Calculated properties

Ba5AgZn4 (110) surface (space group P4/mmm, No. 123), 11.3 Å thick layer
functional: optB88-vdW
E_vac − EF: 1.08 eV

RhCoPt2 (space group R-3m), (11-20) surface, 8.1 Å film
functional: HSEsol
remark: doubtful
E_vac − EF: 4.79 eV

Hf3RuPd2, (110) slab, approx. thickness 9 Å, Pt instead of the outermost Pd
functional: HSE06
E_vac − EF: 4.05 eV

Co3Ni8 (100) surface (space group C2/m, No. 12), 3.8 Å thick layer
functional: HSEsol
remark: doubtful
E_vac − EF: 4.18 eV

TiPt4, (001) slab, thickness ≈ 14 Å, indices referred to the ordered cell, Au substituted for the outermost Pt
functional: HISS+SOC
E_vac − EF: 5.38 eV

rutile PbO2 (110) surface, 3.5 Å thick layer
functional: HSE06
remark: doubtful
E_vac − EF: 6.71 eV

RhSn2 (111) surface (space group Fm-3m, No. 225), 10.9 Å thick layer
functional: PBEsol
E_vac − EF: 4.44 eV

RuIr8, (110) slab, approx. thickness: 12 Å, orientation: {100} (parent cubic basis), substitution: Co for outermost Ir
functional: r²SCAN
remark: doubtful
E_vac − EF: 4.11 eV

TiCo2P2 (11-20) surface (space group P-3m1, No. 164), 7.2 Å thick layer
functional: r²SCAN
E_vac − EF: 4.59 eV

Y3PtAl3Si2 (10-10) surface (space group P-62m, No. 189), 5.9 Å thick layer
functional: PBEsol
E_vac − EF: 3.18 eV

IrRhAl2 (110) surface (space group Fm-3m, No. 225), 10.5 Å thick layer
functional: sX-LDA
E_vac − EF: 5.17 eV

SrCa3Zn (010) surface (space group Cm, No. 8), 8.2 Å thick layer
functional: PBEsol
E_vac − EF: 2.77 eV

MgLa2 (space group P4/mmm), (110) surface, 7.9 Å film
functional: HSE06
E_vac − EF: 3.07 eV

Sr2Ag2Ga (100) surface (space group C2/c, No. 15), 10.0 Å thick layer
functional: HSE06
E_vac − EF: 2.46 eV

Bi2Sb2Se3Te3, neutral Sb_Te (3-fold site) in a sheet, supercell of 20 atoms
functional: LDA
remark: doubtful
E_vac − EF: 5.29 eV

SrZnGa2Sn (100) surface (space group Imm2, No. 44), 4.5 Å thick layer
functional: HISS
E_vac − EF: 3.89 eV

Ba2SnBi2 (010) surface (space group Immm, No. 71), 11.1 Å thick layer
functional: HSE06
E_vac − EF: 3.64 eV

CaPtGe (001) surface (space group P2_1/c, No. 14), 3.5 Å thick layer
functional: mBEEF
E_vac − EF: 3.68 eV

Sc3Ir2Sn (110) surface (space group P4/mmm, No. 123), 8.8 Å thick layer
functional: r²SCAN+D3(BJ)-ATM
E_vac − EF: 3.89 eV

RhPt4 (10-11) surface (space group R-3m, No. 166), 9.5 Å thick layer
functional: r²SCAN+rVV10+SOC
E_vac − EF: 5.56 eV

Ti4RhAg (110) surface (space group P4/mmm, No. 123), 6.4 Å thick layer
functional: r²SCAN
E_vac − EF: 4.00 eV

MoCr (110) surface (space group Fd-3m, No. 227), 8.5 Å thick layer
functional: WC
E_vac − EF: 4.50 eV

YCo2Ge2 (100) surface (space group P4/nmm, No. 129), 4.0 Å thick layer
functional: PBEsol
E_vac − EF: 4.22 eV

CaNi4Sb2 (001) surface (space group P4_2/mnm, No. 136), 9.8 Å thick layer
functional: HSE06
E_vac − EF: 4.19 eV

TiTaNb2N4 (110) surface (space group P4mm, No. 99), 10.8 Å thick layer
functional: MVS
remark: doubtful
E_vac − EF: 2.76 eV

Mg4Ag5Zn (space group P4/mmm), (110) surface, 6.9 Å film
functional: vdW-DF-cx
E_vac − EF: 3.78 eV

YP5 (001) surface (space group P2_1/m, No. 11), 10.3 Å thick layer
functional: r²SCAN+rVV10
E_vac − EF: 3.99 eV

LaRuIn4 (001) surface (space group Pmma, No. 51), 22.2 Å thick layer
functional: r²SCAN+SOC
E_vac − EF: 3.34 eV

TaNb2Ge2 (100) surface (space group P4/mbm, No. 127), 10.2 Å thick layer
functional: HSE06
E_vac − EF: 4.30 eV

Ca2LaIr (space group Pnma), (010) surface, 4.8 Å film
functional: mBEEF
E_vac − EF: 2.58 eV

Nb5AlSn2 (101) surface (space group I4/mcm, No. 140), 4.6 Å thick layer
functional: PBEsol
E_vac − EF: 4.13 eV

ScPdGa, (001) slab, approx. thickness 8 Å, Al instead of the outermost Ga
functional: PBEsol
E_vac − EF: 4.30 eV